Computed values

amorphous SiO₂ surface with 4.1 OH groups per nm², band of the Si-O stretch of OH bonded to Si (the lower in wavenumber of 2 such; one mode per cell) at the reacting site before the step O-SiHCl2* + H2O → O-SiHCl(OH)* + HCl (earlier: SiHCl3 binds at O-H and loses Cl as HCl), computational cell 1.5 nm² in area
functional: rev-vdW-DF2
remark: such values missed their lab check in r2SCAN+rVV10; one small patch, and a learned potential made the glass
harmonic frequency: 910 cm^-1

cubic yttrium oxide, Y-site Hf next to H at an interstitial site, charge -1, C1 symmetry, local vibrational mode: the 3rd highest of 3
functional: PBEsol at r2SCAN's lattice
harmonic vibrational frequency: 920 cm^-1

hydroxylated h-La₂O₃(0001) slab carrying 10.0 OH groups per nm², band of the bend of OH bonded to three La (the higher in wavenumber of 2 such; one mode per cell) at the reacting site before the step O-H* + SiMe3(NMe2) → O-SiMe3* + HNMe2, computational cell 1.2 nm² in area
functional: DFT-PBEsol
remark: such values missed their lab check in r2SCAN+rVV10; one of several forms of this termination
harmonic frequency: 512 cm^-1

cubic aluminum arsenide, As-site O next to As-site O, charge +2, C2v symmetry, local vibrational mode: the 10th highest of 10 found about its light atoms, in a phonon gap
functional: DFT-r2SCAN
remark: its lab check passed, but had no case like this; further local modes may be missing
harmonic vibrational frequency: 235 cm^-1
harmonic mode frequency ω (¹⁸O/¹⁸O defect instead of ¹⁶O/¹⁶O): 233 cm^-1

diamond-cubic Ge [Fd-3m], Sn on Ge's site next to interstitial H, at the measured lattice, charge -1, C3v symmetry, local vibrational mode: the highest of 2, mainly a stretch of Ge-H
functional: RPBE
remark: the cell may be too small
harmonic wavenumber for a supercell of 64 lattice sites with single-k-point sampling: 1374 cm^-1

wurtzite aluminum nitride, Al-site B next to Al-site Mg, charge +1, Cs symmetry, local vibrational mode: the highest of 2, mainly a stretch of N-B
functional: HSE06 at r2SCAN's lattice
harmonic vibrational frequency: 1076 cm^-1

β-Si₃N₄(0001) with 6.0 NH₂/nm² and 6.0 NH/nm², band of the bend of NH bonded to two Si (mixed with the antisymmetric Si-N stretch of NH bonded to two Si; the higher in wavenumber of 2 such; one mode per cell) at the reacting site before the step N-H* + N-HfCl3* → (N)2HfCl2* + HCl (earlier: HfCl4 binds at N-H and loses Cl as HCl), computational cell 1.5 nm² in area
functional: rev-vdW-DF2
remark: such values missed their lab check in r2SCAN+rVV10
harmonic frequency: 1141 cm^-1

H-terminated Si(111) (apart from the reaction site), band of the antisymmetric deformation of SiH3 bonded to Si (2 modes per cell) at the reacting site after the step Si2H6(g) → Si2H5* + H* (at two neighbouring top atoms (bare Si and bare Si)), computational cell 1.2 nm² in area
functional: r2SCAN+rVV10
remark: the product may have lower forms
intensity-weighted harmonic frequency ΣI_iω_i/ΣI_i: 943 cm^-1
harmonic vibrational frequency upon H-to-D isotopic substitution: 676 cm^-1

beta-gallium oxide [C2/m, #12], Ga-site Zr next to H at an interstitial site, charge 0, at a 6-fold site of Ga, Cs symmetry, local vibrational mode: the 3rd highest of 3
functional: RPBE at r2SCAN's lattice
harmonic wavenumber for a supercell of 80 lattice sites with single-k-point sampling: 1135 cm^-1

adsorbate-free W(110), band of the antisymmetric deformation of CH3 bonded to C (4 modes per cell) at the reacting site after the step Ru(dmbd)(CO)3 → Ru(dmbd)(CO)2* + CO* (dmbd = 2,3-dimethylbutadiene), computational cell 1.1 nm² in area
functional: rev-vdW-DF2
remark: such values missed their lab check in r2SCAN+rVV10; the product may have lower forms
intensity-weighted harmonic frequency ΣI_iω_i/ΣI_i: 1435 cm^-1

amorphous InGaZnO₄ surface with 6.9 OH groups per nm², gain peak (mostly the antisymmetric C-H stretch of CH3 bonded to C) in the infrared difference spectrum (after less before, reacting groups only, field normal to the surface, 20 cm-1 line width) of the step O-H* + Si(OEt)4 → O-Si(OEt)3* + EtOH, computational cell 1.2 nm² in area
functional: r2SCAN+rVV10
remark: such values missed their lab check in r2SCAN+rVV10; one small patch, and a learned potential made the glass; the product may have lower forms
harmonic frequency: 3095 cm^-1

adsorbate-free Rh(111), band of the up-and-down vibration of H bonded to three Rh (one mode per cell) at the reacting site after the step N2H4 → NHNH2* + H* (N2H4 dissociates at a bond to H), computational cell 1.0 nm² in area
functional: rev-vdW-DF2
remark: such values missed their lab check in r2SCAN+rVV10; the product may have lower forms
harmonic frequency: 1097 cm^-1

wurtzite beryllium oxide [P6₃mc, #186], Be-site B next to H at an interstitial site, charge -4, C1 symmetry, local vibrational mode: the 2nd highest of 2, a bend or wag of H across its bond to B
functional: PBEsol at r2SCAN's lattice
remark: the structure may be metastable in r2SCAN
harmonic vibrational frequency: 1156 cm^-1

adsorbate-free Ir(111), gain peak (mostly the symmetric C-H stretch of CH3 bonded to N) in the infrared difference spectrum (after less before, reacting groups only, field normal to the surface, 20 cm-1 line width) of the step Hf(NMe2)4 → Hf(NMe2)3* + NMe2*, computational cell 1.0 nm² in area
functional: r2SCAN+rVV10
remark: such values missed their lab check in r2SCAN+rVV10; the product may have lower forms
harmonic frequency: 2922 cm^-1

ferroelectric orthorhombic hafnium oxide, O-site N next to an O vacancy, charge +3, at a 3-fold site of O, C1 symmetry, local vibrational mode: the only one, mainly a stretch of O-N
functional: HSE06 at r2SCAN's lattice
remark: its lab check passed, but had no case like this; may lie within the host's longitudinal optical band
harmonic vibrational frequency: 889 cm^-1

4H-silicon carbide, Si-site Mg, 4H polytype, charge +1, C3v symmetry, local vibrational mode: the highest of 3, mostly of atoms other than the defect's Mg, 2-fold degenerate, in a phonon gap
functional: DFT-r2SCAN
remark: its lab check passed, but had no case like this
harmonic vibrational frequency: 662 cm^-1
ω_harm (reduced displacement set for functional comparison): 665 cm^-1
harmonic wavenumber ν̃ of the ²⁶Mg-labelled defect (²⁶Mg replacing ²⁴Mg): 660 cm^-1

periclase (magnesium oxide), Mg-site B next to Mg-site Ti, charge +1, C1 symmetry, local vibrational mode: the 3rd highest of 4, mostly of atoms other than the defect's B
functional: RPBE at r2SCAN's lattice
remark: its lab check passed, but had no case like this
harmonic vibrational frequency: 811 cm^-1

clean Si₀.₇₅Ge₀.₂₅(001)-2×1, band of the symmetric P-H stretch of PH2 bonded to Si (one mode per cell) at the reacting site after the step PH3(g) → PH2* + H* (at the two atoms of one dimer (bare Si and bare Si)), computational cell 2.4 nm² in area
functional: r2SCAN+rVV10
remark: the product may have lower forms
harmonic frequency: 2343 cm^-1
Morse estimate of the anharmonic vibrational wave number: 2249 cm^-1
harmonic vibrational frequency upon H-to-D isotopic substitution: 1680 cm^-1

ruthenium(0001) carrying a quarter monolayer of oxygen in hcp hollows, (2×2), gain peak (mostly the C-C stretch of CH bonded to two C and Pt) in the infrared difference spectrum (after less before, reacting groups only, field normal to the surface, 20 cm-1 line width) of the step Pt(MeCp)Me3 → C9H15Pt* + H* (Pt(MeCp)Me3 dissociates at a C-H bond of the ring's methyl), computational cell 1.0 nm² in area
functional: r2SCAN+rVV10
remark: such values missed their lab check in r2SCAN+rVV10; the product may have lower forms
harmonic frequency: 1378 cm^-1

hafnium silicate (HfSiO₄) [I4₁/amd, #141], O vacancy next to H at an interstitial site, charge -2, C1 symmetry, local vibrational mode: the only one
functional: RPBE at r2SCAN's lattice
harmonic wavenumber for a supercell of 96 lattice sites with single-k-point sampling: 1682 cm^-1

GaAs(110) surface with each top-layer Ga capped by one OH and each top-layer As by one H, band of the Ga-O stretch of OH bonded to Ga (4 modes per cell) at the reacting site before the step O-H* + SiMe3(NMe2) → O-SiMe3* + HNMe2, computational cell 1.4 nm² in area
functional: rev-vdW-DF2
intensity-weighted harmonic frequency ΣI_iω_i/ΣI_i: 596 cm^-1

wurtzite gallium nitride [P6₃mc, #186], Ga-site Si next to F at an interstitial site, charge 0, Cs symmetry, local vibrational mode: the 8th highest of 10 found about its light atoms, in a phonon gap
functional: DFT-r2SCAN
remark: its lab check passed, but had no case like this; further local modes may be missing
harmonic vibrational frequency: 405 cm^-1
harmonic vibrational frequency with silicon-30 substituted for the defect's silicon-28 atom: 401 cm^-1

sphalerite (zinc sulfide), S-site P, charge 0, D2d but nearly Td symmetry, local vibrational mode: the only one, 2-fold degenerate, in a phonon gap
functional: DFT-r2SCAN
remark: its lab check passed, but had no case like this; a nearby empty level may soften the modes too much; the cell may be too small; may depend on the cell's size and k-points
harmonic vibrational frequency: 245 cm^-1

hydroxylated alpha-Al₂O₃ (1-102) carrying 4.1 × 10¹⁴ terminal and 4.1 × 10¹⁴ bridging OH per cm², band of the Al-O stretch of OH bonded to Al (5 modes per cell), computational cell 1.2 nm² in area
functional: DFT-PBEsol
remark: such values missed their lab check in r2SCAN+rVV10
intensity-weighted harmonic frequency ΣI_iω_i/ΣI_i: 646 cm^-1

hydroxylated m-ZrO₂(001) with 7.5 bridging OH/nm², band of the O-H stretch of hydrogen-bonded OH bonded to two Zr (the higher in wavenumber of 2 such; 2 modes per cell) at the reacting site after the step O-H* + SiMe3(NMe2) → O-SiMe3* + HNMe2, computational cell 1.1 nm² in area
functional: DFT-PBEsol
remark: such values missed their lab check in r2SCAN+rVV10; the product may have lower forms
intensity-weighted harmonic frequency ΣI_iω_i/ΣI_i: 3186 cm^-1

2H-tungsten diselenide [P6₃/mmc, #194], Se-site Cl next to H at an interstitial site, 2H polytype, at the measured lattice, charge -1, Cs symmetry, local vibrational mode: the 3rd highest of 3
functional: DFT-PBEsol
harmonic vibrational frequency: 766 cm^-1